| Crystal | Symmetry | Case | Theory | Remark | Specific surface energy [J/m²] |
|---|---|---|---|---|---|
| GdPd3As2 | C2/m | (001) surface | r2SCAN | - | 0.97 |
| Li2Si | No. 166 | (10-11) facet | r²SCAN+rVV10 | - | 0.57 |
| ZnZr8N4 | No. 87 | (1 0 0) facet | PBEsol | - | 1.83 |
| Be2Sn2AsP3 | No. 5 | (1 0 -1) facet | r²SCAN+rVV10 | - | 1.12 |
| Mg3InGaO6 | R3m | (01-12) surface | r2SCAN | may be polar | 1.61 |
| LaHfSbO6 | P312 | (10-11) surface | r2SCAN | - | 1.06 |
| Cs2K7 | No. 166 | (10-11) facet | r2SCAN | perhaps lowered by a distortion | 0.09 |
| Ni4B3 | Pnma | (201) surface, no spin | PBEsol | - | 2.67 |
| D022 VNi3 | - | (1 1 0) facet, treated as non-magnetic | r2SCAN | - | 2.99 |
| KSrTa2O6 | No. 123 | (2 0 1) facet | r²SCAN+rVV10 | - | 1.45 |
| Nb3N | No. 62 | (0 1 1) facet | LDA | - | 3.02 |
| Ta2B | No. 140 | (1 0 1) facet | r2SCAN | - | 3.36 |
| Tc3Fe9Co | No. 1 | (0 2 -3) facet | r2SCAN | - | 2.63 |
| CsCl-type RuSi | Pm-3m | (211) surface | PBEsol | - | 2.25 |
| Si(CN2)2 | No. 224 | (1 1 0) facet | r²SCAN+rVV10 | - | 0.99 |
| LaSbO3 | P21/m | (001) surface | r2SCAN | - | 0.22 |